First-principles data

We ran rev-vdW-DF2 on r2SCAN+rVV10 geometries on the reaction Si-O + HCl → Si-Cl + H-O of one molecule with one Si-O bond in bond-switching model of amorphous SiO<sub>2</sub> at normal density (lowest found in a search over such bonds) (remark: the same calculation in r2SCAN+rVV10 missed its lab check on reaction energies; the glass is a bond-switching model) and found that its ΔE<sub>r</sub> with respect to the isolated gas molecule and the empty glass host (exothermic if < 0) is 0.00 eV.
When the point defect Pt<sub>Si</sub> in 4H-SiC (space group P6<sub>3</sub>mc) (4H polytype, charge +2, on the Si site with 4 C at 1.89 to 1.90 Å, atom: Pt with 4 C at 2.00 to 2.03 Å, part of the defect) is calculated with PBEsol ΔSCF on r2SCAN geometries (remark: such values missed their lab check, which had only other elements; less sure, as charge may have moved towards the hole), the Pt 4f core-level binding energy shift relative to interstitial Pt in charge state 0 is 2.11 eV.
We ran r²SCAN on Zn diffusion via vacancies in RhAl intermetallic (space group Pm-3m) (on Rh's site, paired with a vacancy of Rh) (remark: not checked against measurements) and found that its E<sub>b</sub>(solute–vacancy), with E<sub>b</sub> > 0 for attraction is 0.15 eV.
We ran binary-encounter-Bethe (BEB) theory on G0W0 levels//ωB97X-D3(BJ) on gaseous CFCl2 (name: dichlorofluoromethyl radical) (remark: not checked against measurements) and found that its total electron-impact ionization cross section at 70 eV is 9.12 Å², its total electron-impact ionization cross section at 100 eV is 9.05 Å², its total electron-impact ionization cross section at 200 eV is 7.38 Å², its total electron-impact ionization cross section at 500 eV is 4.42 Å² and its total electron-impact ionization cross section at 1000 eV is 2.70 Å².
When N diffusion along the Σ11 (113)[1-10] symmetric tilt grain boundary in bcc Mo is calculated with r²SCAN (remark: this method missed its lab check), the excess energy of N on a substitutional site over the most favorable N configuration there is 1.16 eV and the energy penalty for interstitial occupancy by N relative to its most stable state there is 0.00 eV.
When the decomposition AlH(CH<sub>3</sub>)I* → AlHI* + CH<sub>3</sub>* on CuAl(001) in its η2 phase (Al/Cu-terminated, axes b < c < a) is calculated with harmonic transition-state theory on optB88-vdW//rev-vdW-DF2 (remark: the same calculation in rev-vdW-DF2 missed its lab check on barriers), the log10 of the forward rate constant in s⁻¹ at 200 °C is 4.6, the log10 of the forward rate constant in s⁻¹ at 300 °C is 6.0, the log10 of the forward rate constant in s⁻¹ at 400 °C is 6.9, the log10(k<sub>rev</sub>/s⁻¹) at 300 °C, per site at unit coverages is 6.9 and the log₁₀ of the surface reaction probability per collision from the gas phase at 300 °C is 0.0.
When an α-In2Se3-type monolayer of In2S3 (at +2% biaxial strain, in a form with sixfold metals and the middle anion off-centre, on the polar form's lattice) is calculated with LDA (remark: not checked against measurements), the energy relative to the polar form is 7.28 meV per 5-atom cell.
We ran ωB97M-V//r2SCAN+rVV10 on the reaction N-HfCl3* + N2H4 → N-HfCl2(NHNH2)* + HCl (co-reactant's ligand exchange; following N-H* + HfCl4 → N-HfCl3* + HCl; the grafted Hf is bonded to one N and three NH2 of the surface) on β-Si<sub>3</sub>N<sub>4</sub>(0001) surface with 6.0 NH<sub>2</sub>/nm² and 6.0 NH/nm² (1.50 nm² cell) (remark: r2SCAN+rVV10 missed its lab check on barriers; a higher saddle may lie on the way) and found that its forward activation energy, maximum minimum-to-transition-state rise is 1.50 eV.
When Si on Hf's site next to a vacancy of O in monoclinic HfO2 (space group P21/c) (on the O site with 3 Hf neighbours at a mean 2.08 Å, net spin 1 μB at charge +1 and 0 μB at charge 0, in a metastable form at charge 0) is calculated with HSE06 (remark: one charge is never the lowest (negative U)), the total mass-weighted distortion ΔQ (+1/0) is 3.78 amu^½ Å and the maximum atomic displacement between charge states +1 and 0 is 0.32 Å.
We ran PBEsol ΔSCF on r2SCAN+rVV10 geometries on a C atom (in C4H12NSi; bonded to 2 H, N and C; one of 2 alike) of the adsorbed product of the step SiH2(NEt2)2 → SiH2(NEt2)* + NEt2* on bare TiN(100) surface (coverage 0.86 per nm²) (remark: its lab check passed, but had no case like this; the program warned about the relaxation's electronic state; the product may have lower forms; the hole is probably overscreened in this small cell) and found that its binding energy of the C 1s photoemission line (zero at the Fermi level, calibrated using one measured line) is 286.93 eV.
When an O atom (bonded to 4 In at 2.17 to 2.28 Å) in amorphous In-Ga-Zn-O (In:Ga:Zn = 10:1:1) (defect-free, quenched sample 6) is calculated with LAK on r2SCAN geometries (remark: such values missed their lab check; a learned potential made the glass), the nuclear quadrupole coupling constant C_Q of ¹⁷O is -1.90 MHz.
When gaseous FeBr(CO) (name: bromo(carbonyl)iron) is calculated with G0W0@ωB97X-D3(BJ)//ωB97X-D3(BJ) (remark: not checked against measurements), the ionisation energy of occupied level 7, counted from the highest, degenerate levels grouped is 11.4 eV, the ionisation energy of occupied level 8, counted from the highest, degenerate levels grouped is 12.3 eV, the ionisation energy of occupied level 9, counted from the highest, degenerate levels grouped is 16.4 eV, the ionisation energy of occupied level 10, counted from the highest, degenerate levels grouped is 16.5 eV, the ionisation energy of occupied level 11, counted from the highest, degenerate levels grouped is 16.7 eV and the ionisation energy of occupied level 12, counted from the highest, degenerate levels grouped is 19.8 eV.
We ran r²SCAN on an In atom (bonded to 5 O; to 6 O without the defect; 3.15 Å from the defect) at an O vacancy holding two H (charge +2; as one H on metal and a hydroxyl; the missing O was bonded to 2 In, 1 Ga and 1 Zn; nearest metals Zn at 1.8 Å, Ga at 1.9 Å, In at 2.8 Å, In at 2.8 Å and In at 3.2 Å) in amorphous In-Ga-Zn-O (In:Ga:Zn = 3:2:1) (remark: not checked against measurements; a learned potential made the glass; without the cell's charged background, about 0.2 eV higher per unit of positive charge; with the core hole its sign may differ) and found that its initial-state In 1s core-level binding energy shift relative to the In average in the defect-free film is 0.69 eV and its change in the atom's initial-state In 1s binding energy on introducing the defect is 0.10 eV.
When the reaction HF* → F* + H* on Si-terminated PtSi(011) (axes b < a < c) precovered with 5.7 F per nm² (1.58 nm² cell) is calculated with RPBE//rev-vdW-DF2 (remark: the surface itself rearranges; the layer rearranges into a lower form than its reference; counts from the reactant's rearranged layer; the top may be too high, as its layer is in a higher form than the reactant's), the activation energy from the adsorbed reactant is 1.31 eV.
When an In atom (bonded to 5 O; 2.94 Å from the defect) at an O vacancy (charge +2; the missing O was bonded to 2 In and 2 Zn; nearest metals Zn at 2.3 Å, Zn at 2.4 Å, In at 2.4 Å, In at 2.7 Å and Zn at 2.9 Å) in amorphous InZnO_x (In/Zn = 1/5) is calculated with r²SCAN (remark: not checked against measurements; a learned potential made the glass; without the cell's charged background, about 0.2 eV higher per unit of positive charge; with the core hole its sign may differ), the initial-state In 1s core-level binding energy shift relative to the In average in the defect-free film is 0.36 eV and the change in the atom's initial-state In 1s binding energy on introducing the defect is 0.10 eV.
We ran RPBE on r2SCAN geometries on the point defect Ca<sub>Si</sub> in titanium silicide (TiSi<sub>2</sub>) (space group Cmcm) (the lowest of the inequivalent sites) (remark: not checked against measurements) and found that its solution energy of Ca relative to bulk Ca and bulk Si is 2.66 eV.
We ran ωB97M-V//ωB97X-D3(BJ) on the homogeneous gas reaction in which TaH<sub>3</sub>Br<sub>2</sub> and SiH<sub>4</sub> swap ligands to yield TaH<sub>4</sub>Br and SiH<sub>3</sub>Br and found that its Eckart tunnelling factor κ at 100 °C for the highest TS is 1, its Eckart tunnelling factor κ at 200 °C for the highest TS is 1, its Eckart tunnelling factor κ at 300 °C for the highest TS is 1 and its Eckart tunnelling factor κ at 400 °C for the highest TS is 1.
When randomly distributed substitutional Pd on Ni sites in nickel silicide (NiSi) (space group Pnma) (3.1 per 100 lattice sites, or 6% of the Ni sites) is calculated with PBEsol, the smallest nearest-neighbour separation between palladium atoms is 2.73 Å, the smallest separation between any palladium atom and its nearest nickel neighbour is 2.66 Å, the smallest separation between any palladium atom and its nearest silicon neighbour is 2.33 Å, the smallest nearest-neighbour separation between nickel atoms is 2.59 Å, the smallest separation between any nickel atom and its nearest silicon neighbour is 2.20 Å and the smallest nearest-neighbour separation between silicon atoms is 2.54 Å.
We ran r2SCAN+rVV10 on Mg-doped orthorhombic Pbcn Hf<sub>0.75</sub>Zr<sub>0.25</sub>O<sub>2</sub> with 3.12% of cation sites doped and charge-compensating O vacancies on 1.56% of O sites (stress-free, one quasi-random Hf23Zr8MgO63 cell) and found that its volume per cation is 36.39 Å3.
When the Ti<sub>Al</sub>–Zr<sub>Al</sub> center in aluminum nitride (AlN) (charge +1, spin 1/2, about Cs symmetry) is calculated with PBEsol on HSE06 geometries, the N↑ − N↓ summed over all Al atoms is 0.08 electrons, the N↑ − N↓ summed over all N atoms is 0.15 electrons, the N↑ − N↓ summed over all Ti atoms is 0.66 electrons and the N↑ − N↓ summed over all Zr atoms is 0.10 electrons.
We ran LAK on r2SCAN geometries on a Ga atom (bonded to 4 O; 3.15 Å from the defect) at an O vacancy holding one H (charge +1; as H on metal; the missing O was bonded to 4 Ga; nearest metals Ga at 1.9 Å, Ga at 2.1 Å, Ga at 2.5 Å, Ga at 2.7 Å and Ga at 3.0 Å) in amorphous InGaO_x (In/Ga = 1/5) (remark: such values missed their lab check; a learned potential made the glass; the structure isn't a minimum in HSE06; includes a lasting rearrangement of the glass) and found that its C_Q (e²qQ/h) of ⁷¹Ga is -20.7 MHz.
When a C atom (bonded to 3 H and C; one of 2 alike) of intact adsorbed AlMe2(OiPr) on clean W(110) (coverage 0.88 per nm²) is calculated with PBEsol ΔSCF on r2SCAN+rVV10 geometries (remark: its lab check passed, but had no case like this; at best metastable, as a reacted form is lower), the binding energy of the C 1s photoemission line (zero at the Fermi level, calibrated using one measured line) is 284.75 eV.
We ran HSE06 on the B<sub>Si</sub>–Ni<sub>i</sub> center in Si (charge 0, spin 1/2, about Cs symmetry, nucleus: B with 4 Si at 2.07 to 2.17 Å and 1 Ni at 2.10 Å, part of the defect, 2.1 Å from the atom with the most spin) and found that its local spin population from Voronoi analysis is 0.047 electrons, its s-orbital spin population in the atom's PAW sphere is 0.002 electrons and its integrated p spin density inside the atomic PAW sphere is 0.026 electrons.
We ran HSE06 on vanadium (V, which isn't a vacancy) on Zr's site in monoclinic ZrO2 (space group P21/c) (net spin 1 μB at charge +2 and 0 μB at charge +1) (remark: the same atoms are lower as another defect; the host also self-traps holes; such energies were too low in their lab check) and found that its Franck-Condon photoionization energy for hole release from charge +2 is 1.69 eV.
When the Y<sub>Zr</sub>–H<sub>i</sub> center in ordered Hf<sub>0.5</sub>Zr<sub>0.5</sub>O<sub>2</sub> (space group Pc) (net spin 1 μB at charge +1 and 0 μB at charge 0, in a metastable form at charge 0) is calculated with DD-r2SCAN (remark: the same atoms are lower as another defect; such values missed their lab check), the effective vibrational quantum ħΩ at charge +1 along the generalized coordinate Q between charge states +1 and 0 is 28 meV, the E<sub>rel</sub> (q = 0, from the q = +1 geometry) is 1.38 eV, the Huang-Rhys parameter for charge state 0, from the relaxed geometry of charge state +1 is 39, the effective vibrational quantum ħΩ at charge 0 along the generalized coordinate Q between charge states +1 and 0 is 30 meV and the 0 K emission peak width (FWHM) for capture of a CBM electron by the +1 charge state is 0.56 eV.
When solute Rh atoms in Au (space group Fm-3m) is calculated with RPBE on r2SCAN geometries (remark: the same calculation in r2SCAN missed its lab check on differences between solutes), the equilibrium E<sub>a</sub> for diffusion via vacancies, from the ground-state site is 1.57 eV.
When the reaction Ge-H* + MgCp2 → Ge-C5H5* + MgH(C5H5) (ligand's swap with surface hydrogen) on germanium (100)-(2×1) surface, dimer dangling bonds each saturated by one H (1.28 nm² cell) is calculated with rev-vdW-DF2//r2SCAN+rVV10 (remark: not checked against measurements), the adsorption energy of the reactant before it reacts (negative values mean binding) is -0.46 eV, the reaction energy from separated reactants to separated products is 1.08 eV, the overall reaction energy at the best site found, separated reactants to separated products is 1.04 eV, the energy of reaction from isolated reactants to adsorbed products, before any product desorbs is 0.66 eV and the desorption energy of the gas-phase product is 0.42 eV.
When the point defect Fe<sub>Mg</sub> in magnesium oxide (MgO) (charge +1, spin 5/2, about Oh symmetry, nucleus: Fe with 6 O at 2.05 Å, part of the defect and with the most spin) is calculated with HSE06 (remark: transition-metal guests' couplings missed their lab check; the orbital term is left out, and may be large), the ⁵⁷Fe hyperfine principal value of smallest magnitude is -21.0 MHz, the ⁵⁷Fe hyperfine coupling constant A<sub>2</sub> (principal values A<sub>1</sub>, A<sub>2</sub>, A<sub>3</sub> in order of magnitude) is -21.0 MHz, the ⁵⁷Fe HFC tensor eigenvalue of greatest magnitude is -21.0 MHz and the ⁵⁷Fe Fermi contact hyperfine term due to core spin polarization is -29.7 MHz.
We ran r2SCAN+rVV10//rev-vdW-DF2 on Cl atom transfer from adsorbed Al(CH<sub>2</sub>CHCH<sub>2</sub>)Cl<sub>2</sub> to the Al-terminated Ni<sub>2</sub>Al<sub>3</sub>(10-11) surface, leaving Al(CH<sub>2</sub>CHCH<sub>2</sub>)Cl* (remark: this method puts whole depositions too far uphill) and found that its ΔE<sub>r</sub> (each adsorbed species calculated separately) is -0.48 eV.
We ran rev-vdW-DF2 on Rh(cyclo[CH<sub>2</sub>CHCHCHCHCH])(EtC5H4) on Rh(100) (remark: this method missed its lab check; an adsorbate's ring lies on the surface, and has nearly left its metal; some starts fell apart, so it may be short-lived) and found that its formation energy referenced to solid Rh and gas-phase CH<sub>4</sub> and H<sub>2</sub> is 8.89 eV.
We ran HSE06-D3(BJ)//r2SCAN+rVV10 on the ligand transfer Cl* + Hhfac → hfac* + HCl, which hands hfac to a top Ga atom (originally bonded to 3 N and 2 Cl) on GaN(0001) with three Cl for every four top Ga atoms (1.05 nm² cell) (remark: r2SCAN+rVV10 missed its lab check on barriers; a higher saddle may lie on the way; a lower path may exist; the polar slab has an unscreened field) and found that its energy barrier from the adsorbed state is 1.39 eV and its energy of the transition state relative to the isolated reactants is 0.95 eV.
When antipolar o-Hf<sub>0.5</sub>Zr<sub>0.5</sub>O<sub>2</sub> (Pbca) with 3.12% anion-site N doping compensated by V_O on 1.56% of O sites (clamped to the polar phase's (001) plane at 0% biaxial strain, in its own lowest orientation, one quasi-random Hf16Zr16O61N2 cell) is calculated with r2SCAN+rVV10, the mean Bader charge on Hf atoms is 2.71 e, the mean Bader charge on Zr atoms is 2.68 e, the mean Bader charge on O atoms is -1.36 e and the mean Bader charge on N atoms is -1.71 e.